Relaxed structures from a DFT study of Al on Si's site next to interstitial F in SiO2 (P3221)

They can include metastable forms and reference structures, such as a clean host or a free molecule. Learned potentials proposed many of the starting structures, and made any amorphous part.

A periodic cell (AlFO96Si47, charge -2), relaxed in HSE06:
145
Lattice="-12.2981 4.2602 0 -2.4596 -12.7805 0 7.3788 4.2602 10.8321" pbc="T T T"
Si -6.039 -10.594 0.03
Si -8.505 2.351 0.002
Si -8.535 -6.284 0.058
O -2.2 -5.969 0.556
O -9.572 -1.799 0.624
O -12.024 2.459 0.645
O -4.611 -10.425 0.704
O -12.032 -5.984 0.682
O -7.095 -6.026 0.724
O -4.663 -1.754 0.66
O -7.056 2.549 0.676
O -12.045 -2.529 1.043
O -7.113 -2.52 1.134
O -2.197 -2.521 1.103
O -9.523 1.835 1.14
O -2.028 -11.072 1.225
O -9.565 -6.796 1.177
O -4.599 -6.638 1.236
O -4.632 1.687 1.157
Si -1.194 -6.497 1.691
Si -3.474 -10.816 1.797
Si -11.048 -6.533 1.781
Si -8.565 -2.274 1.787
Si -3.623 -2.246 1.792
Si -10.983 2.016 1.785
Si -6.058 2.004 1.82
Si -6.057 -6.479 1.867
O -11.524 -7.93 2.436
O -1.688 -7.823 2.43
O -11.412 0.594 2.405
O -6.535 -7.872 2.515
O -9.072 -3.644 2.46
O -4.143 -3.6 2.487
O -6.629 0.65 2.475
O -1.551 0.612 2.546
O -1.06 -5.353 2.831
O -3.516 -9.652 2.947
O -8.484 -1.131 2.921
O -3.501 -1.104 2.918
O -10.906 -5.462 2.991
O -6.033 -5.353 3.025
O 1.345 -1.151 2.969
O -5.934 3.123 2.974
Si -0.102 -4.272 3.523
Si -7.474 -8.524 3.649
Si -2.586 -8.508 3.562
Si -9.999 -4.301 3.608
Si -7.571 0.001 3.614
Si -2.559 0 3.625
Si -10.011 4.26 3.587
Si -5.063 -4.232 3.651
O -0.997 -3.095 4.148
O -10.977 -3.183 4.23
O -8.42 -7.399 4.305
O -3.519 -7.398 4.274
O -5.98 -3.1 4.318
O -8.524 1.125 4.256
O -3.517 1.131 4.258
O 1.367 1.132 4.269
O -1.594 -9.106 4.696
O 0.772 -4.931 4.704
O -9.071 3.639 4.74
O -9.044 -4.897 4.764
O -4.107 -4.891 4.77
O -1.735 -0.687 4.835
O -6.65 -0.632 4.769
O -4.083 3.624 4.798
Si -8.513 -6.256 5.44
Si -3.597 -6.272 5.418
Si 1.303 -6.298 5.364
Si -1.218 -2.104 5.4
Si -3.62 2.221 5.442
Si -8.564 2.265 5.406
Si 1.35 2.303 5.372
Si -6.117 -1.977 5.477
O -9.522 -1.836 5.943
O -7.103 2.509 6.016
O 2.814 2.502 6.013
O -7.065 -5.986 6.087
O -2.152 -6.028 6.086
O -4.672 -1.685 6.112
O -2.173 2.429 6.118
O 0.164 -1.84 6.18
O -2.315 -2.785 6.362
O 2.69 -2.449 6.541
O -4.613 -6.768 6.563
O 0.317 -6.739 6.562
O -7.124 -2.517 6.599
O -4.665 1.738 6.553
O 0.351 1.9 6.566
O -7.059 6.027 6.601
Si -6.056 -6.522 7.231
Si -1.119 -6.487 7.234
Si -8.603 -2.28 7.217
Si -3.629 -2.29 7.184
Si -6.139 1.943 7.208
Si 3.766 1.992 7.212
Si 1.279 -2.249 7.275
Si -1.089 2.08 7.251
O -9.13 -3.723 7.762
O -6.693 0.622 7.832
O 3.224 0.614 7.843
O -4.135 4.863 7.816
O -1.595 -7.862 7.916
O -4.263 -3.557 7.931
O 0.854 -3.639 7.956
O -1.406 0.723 8.025
O -3.095 -1.145 8.148
O -6.026 3.129 8.316
O -1.083 3.266 8.342
O -5.956 -5.466 8.428
O 3.607 -5.482 8.367
O -1.038 -5.368 8.387
O 1.345 -1.088 8.395
O 3.789 3.086 8.393
Si 2.298 -8.547 8.99
Si -2.448 0.003 9.018
Si 2.28 0.056 9.033
Si -5.072 4.229 8.967
Si -0.126 4.34 9.047
Si -0.088 -4.273 9.092
Si -5.162 -4.225 9.105
Al 4.577 -4.245 9.103
F -5.307 -1.305 9.268
O 3.572 -2.9 9.577
O -3.478 1.1 9.593
O 1.339 1.243 9.598
O -5.982 5.37 9.648
O 1.369 -7.423 9.668
O -1.028 -3.134 9.728
O -1.043 5.496 9.67
O -6.232 -3.348 9.872
O -4.112 3.595 10.099
O 5.699 3.6 10.136
O -4.08 -4.801 10.179
O 0.74 3.687 10.24
O 0.801 -4.939 10.255
O -1.642 -0.627 10.262
O 3.15 -0.453 10.287
O 5.2 -4.852 10.593
Si -6.091 -1.865 10.676
Si 3.682 -1.913 10.794
Si -3.623 2.209 10.751
Si 6.216 2.233 10.797
Si 1.272 2.284 10.825

A periodic cell (AlFO96Si47), relaxed in HSE06:
145
Lattice="-12.2981 4.2602 0 -2.4596 -12.7805 0 7.3788 4.2602 10.8321" pbc="T T T"
Si -13.427 -6.511 0.029
Si -10.949 -1.925 0.003
Si -3.621 -6.184 0.051
O -4.625 -10.334 0.631
O -11.981 -6.188 0.592
O -7.05 -5.998 0.637
O -7.088 2.445 0.637
O -12.012 2.477 0.624
O -2.155 -5.916 0.684
O -4.622 -1.762 0.651
O -9.51 -1.668 0.669
O -9.496 -6.787 1.131
O -4.622 1.702 1.109
O -2.18 -11.069 1.172
O -7.078 -2.49 1.161
O -2.168 -2.523 1.152
O -11.974 -2.378 1.168
O -9.556 1.738 1.152
O -4.586 -6.625 1.273
Si -3.643 -10.794 1.814
Si -10.943 -6.58 1.784
Si -6.074 -6.459 1.837
Si -1.145 -6.451 1.814
Si -3.618 -2.272 1.806
Si -8.522 -2.225 1.818
Si -11.01 1.996 1.792
Si -6.058 1.97 1.785
O -6.587 -7.857 2.445
O -1.638 -7.871 2.409
O -9.077 -3.608 2.428
O -11.454 -7.942 2.462
O -4.152 -3.641 2.46
O 0.765 -3.623 2.469
O -6.571 0.614 2.482
O -1.668 0.618 2.486
O -3.519 -9.633 2.916
O -10.934 -5.398 2.869
O 1.366 -1.116 2.921
O -5.963 3.119 2.909
O -1.087 -5.388 3.023
O -6.082 -5.344 3.004
O -3.524 -1.158 2.97
O -8.44 -1.133 2.999
Si -7.517 -8.517 3.582
Si -2.578 -8.495 3.563
Si -10.017 -4.265 3.56
Si -0.137 -4.252 3.648
Si -5.093 -4.236 3.628
Si -7.513 0.011 3.646
Si -2.609 -0.017 3.633
Si -9.989 4.257 3.596
O -8.49 -7.413 4.234
O -3.513 -7.353 4.194
O -10.996 -3.16 4.199
O 1.383 1.172 4.189
O -5.992 -3.075 4.274
O -1.063 -3.126 4.323
O -3.546 1.128 4.259
O -8.449 1.163 4.272
O -1.668 -9.129 4.734
O -9.101 -4.915 4.715
O -4.106 3.645 4.725
O -4.161 -4.881 4.777
O 0.827 -4.894 4.768
O -6.602 -0.605 4.82
O -1.669 -0.626 4.793
O -9.113 3.639 4.79
Si -8.57 -6.281 5.382
Si -3.626 -6.272 5.381
Si 1.292 -6.311 5.375
Si -8.52 2.287 5.428
Si -3.609 2.271 5.399
Si 1.303 2.266 5.374
Si -6.087 -1.988 5.46
Si -1.143 -1.991 5.464
O -7.11 -6.03 6.014
O -9.529 -1.904 5.976
O -2.15 2.503 6.038
O 2.75 2.49 6.036
O -7.06 2.608 6.018
O -2.194 -6.024 6.069
O -4.63 -1.743 6.103
O 0.316 -1.747 6.1
O -4.652 -6.836 6.489
O 0.276 -6.777 6.537
O 0.296 1.748 6.521
O -7.083 -2.541 6.599
O -2.159 -2.464 6.625
O 2.797 -2.484 6.612
O -4.612 1.809 6.56
O -7.105 6.008 6.552
Si -6.097 -6.575 7.142
Si -1.164 -6.522 7.204
Si -8.58 -2.387 7.194
Si 1.332 -2.255 7.248
Si -6.09 2.008 7.175
Si -1.146 1.992 7.19
Si 3.738 1.967 7.202
Si -3.62 -2.225 7.257
O -6.655 0.622 7.691
O -9.081 -3.815 7.766
O -1.666 0.613 7.84
O 3.21 0.583 7.83
O -4.188 4.844 7.789
O -1.673 -7.897 7.865
O 0.827 -3.656 7.858
O -4.136 -3.611 7.899
O -5.961 -5.475 8.311
O 3.663 -5.602 8.39
O -1.071 -5.394 8.353
O 1.384 -1.163 8.433
O -3.554 -1.107 8.421
O 3.789 3.047 8.4
O -6.009 3.076 8.393
O -1.055 3.096 8.361
Al 4.522 -4.213 8.823
Si 2.298 -8.59 8.988
Si -5.056 -4.347 8.987
Si -0.116 -4.277 9.008
Si -2.577 0.022 9.033
Si 2.309 0.008 9.041
Si -5.081 4.24 8.99
Si -0.14 4.243 9.016
O 1.394 -7.416 9.617
O -6.011 5.379 9.647
O -6.087 -3.295 9.671
O -1.034 -3.124 9.656
O -3.451 1.188 9.707
O 1.363 1.161 9.653
O -1.102 5.363 9.658
O 3.757 -3.069 9.792
O -6.551 -0.816 10.04
O -4.092 3.684 10.139
O -4.131 -4.93 10.167
O 0.793 -4.924 10.169
O -1.643 -0.629 10.174
O 3.246 -0.534 10.231
O 0.791 3.646 10.189
O 5.69 3.606 10.17
F -5.802 0.252 10.544
Si 1.31 -6.313 10.788
Si -1.109 -2.005 10.81
Si 6.208 2.226 10.814
Si 1.306 2.262 10.83
Si -1.161 6.469 10.826

A periodic cell (AlFO96Si47, charge -1, net moment 1 μB), relaxed in HSE06:
145
Lattice="-12.2981 4.2602 0 -2.4596 -12.7805 0 7.3788 4.2602 10.8321" pbc="T T T"
Si -6.045 -10.572 0.013
Si -8.505 -6.27 0.039
Si -3.697 -6.161 0.006
Si -8.501 2.297 0.001
O -2.185 -5.977 0.565
O -12.017 2.465 0.643
O -4.608 -10.342 0.685
O -12.008 -6.049 0.688
O -7.065 -6.021 0.707
O -9.571 -1.77 0.662
O -4.647 -1.769 0.654
O -7.048 2.498 0.659
O -12.043 -2.547 1.055
O -7.106 -2.504 1.142
O -2.185 -2.53 1.125
O -9.523 1.814 1.149
O -2.103 -10.993 1.193
O -9.531 -6.791 1.164
O -4.607 1.699 1.159
O -4.584 -6.606 1.29
Si -1.185 -6.504 1.71
Si -3.552 -10.796 1.825
Si -10.993 -6.557 1.804
Si -8.551 -2.259 1.809
Si -3.623 -2.263 1.797
Si -10.984 2.009 1.789
Si -6.046 1.99 1.816
Si -6.062 -6.466 1.885
O -1.717 -7.855 2.395
O -11.435 0.6 2.42
O -11.485 -7.948 2.451
O -6.543 -7.866 2.513
O -9.059 -3.636 2.469
O -4.15 -3.619 2.484
O -6.595 0.636 2.488
O -1.596 0.61 2.509
O -1.051 -5.386 2.869
O -3.511 -1.126 2.933
O -3.536 -9.655 2.979
O -10.892 -5.454 2.978
O -6.062 -5.343 3.045
O -8.463 -1.129 2.954
O 1.349 -1.136 2.954
O -5.943 3.127 2.954
Si -0.103 -4.282 3.548
Si -7.488 -8.523 3.64
Si -2.595 -8.498 3.576
Si -9.987 -4.294 3.614
Si -7.547 0.009 3.631
Si -2.575 -0.014 3.624
Si -10.003 4.26 3.592
Si -5.076 -4.227 3.657
O -10.972 -3.185 4.237
O -1.016 -3.122 4.181
O 1.38 1.165 4.222
O -8.44 -7.403 4.296
O -3.519 -7.373 4.262
O -5.982 -3.078 4.312
O -8.496 1.147 4.259
O -3.515 1.123 4.264
O -1.603 -9.095 4.705
O 0.793 -4.929 4.719
O -9.042 -4.899 4.772
O -4.125 -4.876 4.788
O -1.699 -0.679 4.807
O -6.636 -0.611 4.803
O -9.103 3.644 4.773
O -4.097 3.621 4.787
Si -8.522 -6.267 5.439
Si -3.601 -6.259 5.42
Si 1.305 -6.305 5.378
Si -1.176 -2.082 5.401
Si -3.616 2.228 5.436
Si -8.547 2.278 5.414
Si 1.347 2.303 5.364
Si -6.1 -1.969 5.481
O -9.519 -1.851 5.971
O 2.804 2.504 6.016
O -7.081 2.561 6
O -7.068 -6.013 6.082
O -2.154 -6.013 6.079
O 0.234 -1.823 6.131
O -4.646 -1.695 6.113
O -2.169 2.453 6.103
O -2.245 -2.702 6.436
O 0.342 1.857 6.537
O -4.609 -6.775 6.566
O 0.31 -6.746 6.567
O -7.099 -2.512 6.617
O 2.745 -2.465 6.579
O -4.654 1.742 6.557
O -7.068 6.022 6.602
Si -6.058 -6.54 7.224
Si -1.131 -6.491 7.229
Si -8.589 -2.32 7.219
Si -3.607 -2.279 7.198
Si -6.128 1.983 7.187
Si -1.095 2.045 7.228
Si 3.759 1.991 7.214
Si 1.305 -2.253 7.262
O -9.104 -3.757 7.773
O 3.216 0.614 7.843
O -6.729 0.66 7.786
O -4.126 4.852 7.833
O -1.626 -7.867 7.897
O -4.243 -3.56 7.926
O 0.849 -3.645 7.922
O -1.467 0.662 7.941
O -3.23 -1.158 8.267
O -6.018 3.124 8.335
O -5.963 -5.465 8.412
O 3.633 -5.54 8.402
O -1.052 -5.369 8.382
O 1.356 -1.109 8.398
O 3.786 3.084 8.4
O -1.058 3.191 8.36
Si 2.303 -8.56 8.998
Al 4.509 -4.199 8.991
Si -2.459 0.006 9.023
Si 2.278 0.049 9.032
Si -5.069 4.232 8.987
Si -0.125 4.305 9.039
Si -5.116 -4.271 9.082
Si -0.098 -4.266 9.065
F -5.452 -1.111 9.36
O -3.453 1.126 9.614
O 1.331 1.22 9.612
O 1.395 -7.409 9.665
O -1.023 -3.113 9.701
O 3.548 -2.96 9.675
O -5.987 5.375 9.652
O -1.068 5.439 9.672
O -6.154 -3.335 9.853
O -4.122 3.606 10.134
O 0.793 -4.925 10.232
O -4.065 -4.849 10.17
O -1.615 -0.61 10.25
O 5.697 3.601 10.158
O 0.77 3.682 10.227
O 3.17 -0.467 10.272
O 5.334 -4.809 10.516
Si -6.056 -1.968 10.754
Si -3.612 2.226 10.78
Si 6.216 2.228 10.81
Si 1.281 2.279 10.828
